With DFT (LDA), we obtain for PtS in P42/mmc (+0.75% biaxial strain in the (001) plane) (remark: without LO-TO splitting) a highest optical phonon frequency at Γ of 492 cm^-1. With DFT-PBEsol, we obtain for the neptunium ruthenium silicide NpRu$_{2}$Si$_{2}$ in I4/mmm an E$_{f}$ of -0.51 eV atom⁻¹. With DFT-PBEsol, we obtain for the lead chromium fluoride PbCrF$_{4}$ in C2/m a K$_{0}$ of 47 GPa. Calculations on CoCu$_{4}$Al$_{2}$ intermetallic in R$\bar{3}$m with SevenNet-0 (machine-learned potential) yield a K$_{0}$ of 120 GPa. With SevenNet-0 (machine-learned potential), we obtain for cesium nitrite in P3$_{1}$21 an E$_{f}$ of -1.00 eV atom⁻¹. When CsNO2 (Pm-3m) is measured, the formation enthalpy is -85 kcal/mol, or -0.921 eV/atom (298 K). With DFT-PBEsol, we obtain for MnAg$_{3}$ intermetallic in P4/mmm (+1.2% [110]/[001] shear strain) a total magnetic moment per atom of 0.00 μ_B/atom. With HSE06+D3, we obtain for C$_{18}$H$_{16}$Cl$_{2}$N$_{4}$Pd in P$\bar{1}$ (pressurized to 0.5 GPa) (remark: doubtful) an electron band mass of 8.55 m₀. Calculations on hexagonal zirconium monoxide (pressurized to 10 GPa) with DFT (LDA) yield a DOS within ~0.2 eV of E$_{F}$ of 0.048 states/eV per atom.